Computed values

HSE06 hybrid DFT predicts that a C_N-V_N pair in wurtzite AlN (P63mc, #186) (charge +1, spin 1/2, about Cs symmetry, nucleus: C with 4 Al at 1.85 to 1.99 Å, part of the defect, 4.44 Å from the atom with the most spin) has a smallest-magnitude principal value of the ¹³C hyperfine tensor of 7.60 MHz, a ¹³C hyperfine principal value A2 (intermediate in magnitude) of 7.90 MHz, a largest-magnitude principal value of the ¹³C hyperfine tensor of 41.9 MHz and a core spin-polarisation contribution to the ¹³C Fermi contact term of -12.8 MHz.